Calculated properties

Q: What does r²SCAN give for La2Ir3InSi4 in P-4m2 (under 1.5 GPa) (remark: doubtful)?
A: The electronic density of states near the Fermi level (within about 0.2 eV) is 0.558 states/eV per atom.

Task: estimate the LDA result for TaNi3AlGa in P4mm.
Answer: electronic density of states near the Fermi level (within about 0.2 eV) 0.683 states/eV per atom

Task: estimate the WC result for nickeline (NiAs) in P63/mmc.
Answer: electronic density of states near the Fermi level (within about 0.2 eV) 0.571 states/eV per atom and mean Fermi velocity ⟨v_F⟩ 5.463 10⁵ m/s

Task: estimate the r²SCAN result for BSe in P63/mmc.
Answer: electronic density of states near the Fermi level (within about 0.2 eV) 0.178 states/eV per atom and mean Fermi velocity ⟨v_F⟩ 11.36 10⁵ m/s

Task: estimate the vdW-DF-C09 result for NbNi in Pmma (+1.2% strain applied along the [001] axis).
Answer: electronic density of states near the Fermi level (within about 0.2 eV) 1.085 states/eV per atom and mean Fermi velocity ⟨v_F⟩ 2.977 10⁵ m/s

Task: estimate the LDA result for Nb3Te2 in I4/mmm.
Answer: electronic density of states near the Fermi level (within about 0.2 eV) 0.492 states/eV per atom

Task: estimate the MS2 result for CaRhFeAsP in Imm2 (+0.75% shear strain between [010] and [001]).
Answer: electronic density of states near the Fermi level (within about 0.2 eV) 0.400 states/eV per atom

Q: What does v2-sregTM give for HfVW2N2 in Amm2?
A: The electronic density of states near the Fermi level (within about 0.2 eV) is 0.546 states/eV per atom.

Task: estimate the LDA result for Ir8Fe in I4/mmm.
Answer: electronic density of states near the Fermi level (within about 0.2 eV) 0.969 states/eV per atom, spin polarization near E_F 6.89 % and largest atomic spin magnetic moment 1.945 μ_B

Q: What does HSE06 give for Fe3NiN4 in P-43m?
A: The electronic density of states near the Fermi level (within about 0.2 eV) is 0.300 states/eV per atom.

Task: estimate the BEEF-vdW result for Ti2Ir6B in Fm-3m.
Answer: electronic density of states near the Fermi level (within about 0.2 eV) 0.391 states/eV per atom

Task: estimate the PBEsol result for HfPd2In in P4/mmm (-0.75% strain applied along the [100] axis).
Answer: electronic density of states near the Fermi level (within about 0.2 eV) 0.504 states/eV per atom, mean Fermi velocity ⟨v_F⟩ 4.135 10⁵ m/s, strain energy E_s 0.290 meV/atom and uniaxial stress σ (positive in tension) -0.598 GPa

Q: What does WC give for Y2Ru3Cu in R-3m?
A: The electronic density of states near the Fermi level (within about 0.2 eV) is 1.071 states/eV per atom.

Q: What does r2SCAN+SOC give for ZnPbTi4N2 in P-6m2 (+1.6% biaxial strain in the (0001) plane)?
A: The electronic density of states near the Fermi level (within about 0.2 eV) is 0.574 states/eV per atom, the strain energy E_s is 5.433 meV/atom and the ⟨σ_∥⟩ (tension positive) is 4.060 GPa.

Q: What does PBEsol give for MnBi2O6 in P-31m (remark: not the ground state)?
A: The electronic density of states near the Fermi level (within about 0.2 eV) is 0.411 states/eV per atom, the spin polarization near E_F is 10.19 %, the arithmetic mean of the Voigt and Reuss shear moduli is 57.91 GPa, the isotropic Young's modulus in the Voigt–Reuss–Hill (VRH) scheme is 155.0 GPa, the elastic stiffness c11 is 251.6 GPa and the elastic stiffness c12 is 157.1 GPa.

Task: estimate the r2SCAN+D3(BJ)-ATM result for Sc2InS in R-3m (-1.5% strain applied along the [1-100] axis).
Answer: electronic density of states near the Fermi level (within about 0.2 eV) 0.481 states/eV per atom, mean Fermi velocity ⟨v_F⟩ 4.157 10⁵ m/s, strain energy E_s 1.394 meV/atom and uniaxial stress σ (positive in tension) -1.533 GPa

Task: estimate the N12 result for BaAu2BiSb in P21/m (remark: doubtful).
Answer: electronic density of states near the Fermi level (within about 0.2 eV) 0.362 states/eV per atom

Q: What does AM05 give for InGeSb in Cm?
A: The electronic density of states near the Fermi level (within about 0.2 eV) is 0.387 states/eV per atom.

Task: estimate the MS-PBEl result for Ti2AlC MAX phase in P63/mmc (+2% uniaxial strain along [0001]).
Answer: electronic density of states near the Fermi level (within about 0.2 eV) 0.347 states/eV per atom

Q: What does optB88-vdW give for Ti2Pd3NiGe3 in Amm2?
A: The electronic density of states near the Fermi level (within about 0.2 eV) is 0.947 states/eV per atom.

Q: What does BEEF-vdW give for PdIr3Ge2 in P-6m2?
A: The electronic density of states near the Fermi level (within about 0.2 eV) is 0.487 states/eV per atom.

Q: What does WC give for TaCo2 in Fd-3m?
A: The electronic density of states near the Fermi level (within about 0.2 eV) is 1.407 states/eV per atom, the spin polarization near E_F is -15.08 % and the largest atomic spin magnetic moment is 0.290 μ_B.

Task: estimate the HSE06+D3(BJ) result for Hf2PtS4Te2 in P3m1 (on the lattice of Hf2ZrS4Te2).
Answer: electronic density of states near the Fermi level (within about 0.2 eV) 0.084 states/eV per atom

Q: What does LDA give for YPdP in P-6m2?
A: The electronic density of states near the Fermi level (within about 0.2 eV) is 0.410 states/eV per atom and the mean Fermi velocity ⟨v_F⟩ is 4.644 10⁵ m/s.